Simulation summary

We ran r2SCAN+U on Lu2NiO4 [P-1] and found that its V/N is 12 Å³ per atom.

When Cs4NaPbNS3 [P1] is calculated with HSE06, the V/N is 37 Å³ per atom.

We ran r2SCAN+rVV10 on Pt2ScInTe5 [C2/m] and found that its V/N is 26 Å³ per atom.

When Hf3VPd4Sn4 [P-43m] is calculated with r2SCAN, the V/N is 21 Å³ per atom.